Computed values

With PBEsol, we obtain for substitutional Fe on the Ni site (site 2 of 2) in Sc4CoNi3 intermetallic (space group P4/mmm) (site fraction 1/12) (remark: doubtful) a total spin magnetic moment of the cell of 0.967 μ_B.

With r2SCAN, we obtain for a neutral missing Ag atom (site 1 of 2) in Pd12Ag3Cu intermetallic (space group P4/mmm) (supercell of 32 atoms) an average displacement of first-nearest-neighbor atoms away from the defect site of -0.055 Å and a largest displacement magnitude among host-lattice atoms of 0.087 Å.

With rev-vdW-DF2, we obtain for the (11-20) surface of CuIrS2 (space group R-3m) (14.3 Å film) an ionisation energy of 5.33 eV.

With PBEsol, we obtain for substitutional Mn on the Cu site in Sr3Au4Cu2 intermetallic (space group C2/m) (site fraction 1/6) a near-Fermi-level density of states (DOS, window half-width ≈ 0.4 eV) of 0.448 states/eV per atom, a spin polarisation in the vicinity of the Fermi level of -12.64 %, a total spin magnetic moment of the cell of 4.015 μ_B and a largest single-site spin moment (m_max) of 3.933 μ_B.

With HSE06, we obtain for a neutral missing H atom (9-fold site) in hexagonal GdH3 (space group P-3c1) (supercell of 24 atoms) (remark: doubtful) a spin polarisation in the vicinity of the Fermi level of 84.66 %.

With vdW-DF-cx, we obtain for a neutral missing Ru atom (next to 6 Al, 2 Nb and 6 Ru) in NbRu5NiAl5 intermetallic (space group I-4m2) (supercell size: 24 atoms, reference: pure elements) (remark: doubtful: it includes the strain energy of another functional's geometry) a ΔEf of 1.85 eV.

With PBEsol+DMFT, we obtain for a neutral Sn vacancy (site 1 of 2) in MgFeSn2O6 (space group R3) (40-atom cell) a largest persistent d-electron local moment in the paramagnet of 4.737 μ_B and a highest instantaneous on-site magnetic moment of the d electrons of 4.761 μ_B.

Calculations on Ag2HgGeSeTe3 (space group Cm) with HSE06 yield a calculated Eg^dir of 0.421 eV.

Calculations on barium zirconium tin oxide (Ba2ZrSnO6) (space group Fm-3m) with PBEsol yield a bulk modulus B0 of 159 GPa.

Calculations on Ca2Ag7AuP4 (space group Pm) with HSE06 (remark: doubtful: it includes the strain energy of another functional's geometry) yield an E_f of -0.32 eV atom⁻¹.

Calculations on substitutional Ca on the Zn site in 2H-ZnS (site fraction 1/18) with HSE06 yield a calculated largest energy gap near the Fermi level of 3.409 eV and a calculated energy of the lowest unoccupied state relative to the highest occupied state of 3.409 eV. When undoped ZnS (2H, P63mc) is measured, the band gap is 3.91 eV (2 K, gap at Gamma).

Calculations on the (100) surface of NiPt5GeSi2 (space group I-4m2) (d_slab = 7.8 Å) with HSE06 yield a calculated band gap of 0.00 eV.